DFT results

According to r²SCAN, the (31-2) surface plane of NaCu<sub>2</sub>VO<sub>4</sub> [C2/c] has an ionization energy of 4.73 eV.

At the rev-vdW-DF2 level, MgSnS<sub>3</sub> [Cmc2<sub>1</sub>] shows a formation energy of -0.83 eV/atom.